We ran PBE0-D3(BJ)/SMD//B3LYP-D4 on H3PO4-mediated Si–O bond hydrolysis in Si(OSiH3)3–OH (SiO2 cluster model) in water (3 additional explicit water molecules, 1 M etchant, associative mechanism) (remark: this method missed its lab check) and found that its Gibbs energy of the reactant complex relative to the separated reactants (25 °C) is 9.4 kJ/mol, its Gibbs energy of the first transition state relative to the separated reactants (Si-O forms and 2 H transfers, 25 °C) is 72.9 kJ/mol, its Gibbs energy of the intermediate relative to the separated reactants (adduct, 25 °C) is 69.0 kJ/mol, its Gibbs energy of the second transition state relative to the separated reactants (Si-O breaks, 25 °C) is 72.2 kJ/mol and its Gibbs energy of the product complex relative to the separated reactants (25 °C) is 15.9 kJ/mol. When the In(OH)2(H2O)-PH2 + H2O2 reaction in water (In–P bond oxidation, cluster model of InP) (stepwise oxidative pathway, 1 M etchant, 3 added explicit waters) is calculated with ωB97M-V/C-PCM//B3LYP-D4 (remark: this method missed its lab check; includes the metal's uptake of water; the metal may hold too few waters), the Gibbs energy of the reactant complex relative to the separated reactants (25 °C) is -30.2 kJ/mol, the Gibbs energy of the first intermediate relative to the separated reactants (with the bond whole and no new group other than water on the metal after the oxidant has split, 25 °C) is -301.2 kJ/mol, the Gibbs energy of the second intermediate relative to the separated reactants (with the bond whole and no new group other than water on the metal after the oxidant has split, 25 °C) is -328.1 kJ/mol, the Gibbs energy of the third transition state relative to the separated reactants (In-O forms, 25 °C) is -307.6 kJ/mol, the Gibbs energy of the third intermediate relative to the separated reactants (with the bond whole and a new group other than water on the metal after the oxidant has split, 25 °C) is -328.8 kJ/mol and the Gibbs energy of the fourth transition state relative to the separated reactants (In-O forms, 25 °C) is -311.1 kJ/mol.